Compound; Symmetry; Functional; Remark; Result
CoTi2Si2; C2/m, no. 12; DFT (r2SCAN); -; elastic constant (C46) -6.1 GPa
MnCe2Li3S6; C2/m, no. 12; DFT (r2SCAN); -; "plasma frequency 0.20 eV; rms Fermi velocity 0.17 ×10⁵ m/s; resistivity times mean free path 210 ×10⁻¹⁶ Ω m²; lowest plasma frequency 0.08 eV; highest plasma frequency 0.25 eV; resistivity times mean free path along best axis 139 ×10⁻¹⁶ Ω m²"
Ag7S2F2; C2/m, no. 12; DFT (r2SCAN); -; states at the Fermi level 0.088 per eV per atom
Sn2InCa; P4/mmm, no. 123; DFT (r2SCAN); -; "plasma frequency 7.29 eV; rms Fermi velocity 10.7 ×10⁵ m/s; resistivity times mean free path 11.1 ×10⁻¹⁶ Ω m²; lowest plasma frequency 6.18 eV; highest plasma frequency 7.79 eV; resistivity times mean free path along best axis 9.92 ×10⁻¹⁶ Ω m²"
Rh4RuCr3; I4/mmm, no. 139; DFT (r2SCAN); -; largest spin moment within a sphere 2.89 μB
Al4Ir5Nb; P4/mmm, no. 123; DFT (r2SCAN); metallic, and in good metals electrons carry most of the heat; "electronic thermal conductivity by Wiedemann Franz at 300 K 150 W/(m K); bulk over shear modulus 1.78; longitudinal sound speed 5.71 km/s; transverse sound speed 3.24 km/s; mean sound speed 3.60 km/s; Debye temperature 446 K; minimum lattice thermal conductivity 1.2 W/(m K)"
NbNaRb2S4; P-1, no. 2; r2SCAN+rVV10; -; "nearest neighbours (Nb–S) 2.26 Å; nearest neighbours (Na–S) 2.73 Å; nearest neighbours (Rb–S) 3.25 Å"
NpBa2O5; C2/c, no. 15; r2SCAN+U; -; "mean Bader charge (Ba) 1.60 e; mean Bader charge (Np) 2.80 e; mean Bader charge (O) -1.20 e"
PdMgKCl6; C2, no. 5; r2SCAN+rVV10 shifted to the HSE06 gap; -; "calculated onset above band gap 0.05 eV; onset of direct absorption at 10 per μm 3.06 eV; direct absorption at 589 nm 0.25 per μm; efficiency of an ideal solar cell 0.5 μm thick by direct absorption 11.0 %"
Ag4YCa3; P4/mmm, no. 123; DFT (r2SCAN); -; formation energy -0.29 eV/atom
VTlCs2Se4; I-42m, no. 121; r2SCAN + SOC; -; r2SCAN gap with the coupling 1.76 eV
Pd2BaO4; I41/a, no. 88; DFT (r2SCAN); -; "nearest neighbours (Pd–O) 1.96 Å; nearest neighbours (Ba–O) 2.71 Å"
Cr2AlNa3S6; C2/m, no. 12; DFT (r2SCAN); -; volume 17.9 Å³/atom
Rh6FeNb; P4/mmm, no. 123; r2SCAN + SOC; -; "magnetic anisotropy constant 0.27 MJ/m³; magnetic anisotropy energy 0.19 meV per magnetic atom; magnetic anisotropy field 1.6 T; magnetic hardness parameter 1.39; bound on the energy product 35 kJ/m³; spin magnetisation 0.42 T"
GaPtLa; P63/mmc, no. 194; DFT (r2SCAN); -; states at Fermi level with spin-orbit coupling 0.67 per eV per atom
Na2CuCO7S; P21/m, no. 11; r2SCAN+U; -; "electrons per atom (filled shells, O 2p) 4.9; band centre from the valence band top (filled shells, O 2p) -3.53 eV"